crystal	system	theory	remark	stable charge across the gap of Si0.75Ge0.25 [e]
O vacancy near the interface of SiO2 on Si-strained Si0.75Ge0.25(110)	site in the amorphous SiO2 film, 4.7 Å off interface 2, CN = 2 (Si)	r2SCAN	one site in one model; shallow levels aren't counted	0.00